Calculated properties

## Pd4S in P-421c, +1.2% uniaxial strain along [100]
mBEEF results
density of states within about 0.2 eV of the Fermi energy: 0.514 states/eV per atom

## tetragonal C₂N₂Nb₃Ti in I4/mmm, tetragonal
r2SCAN results
density of states within about 0.2 eV of the Fermi energy: 0.393 states/eV per atom